| crystal | symmetry | functional | ΔE_f [eV/atom] |
|---|---|---|---|
| Ni4Si3Th2Zn | P-4m2 | DFT (r2SCAN) | -0.8 |
| AuBiIn | C2/m | r2SCAN+rVV10 | -0.1 |
| Al4HfRu5 | P4/mmm | DFT (r2SCAN) | -0.7 |
| Y2Cu3Ga6 | P-62m | DFT (r2SCAN) | -0.4 |